Computed values

Sn2GeSi4C3 (Cm, monoclinic)
functional: LDA
remark: doubtful: it includes the strain energy of another functional's geometry
energy of mixing from Sn3Si4C3 and Ge3Si4C3 in the Cm structure: -14.07 meV/atom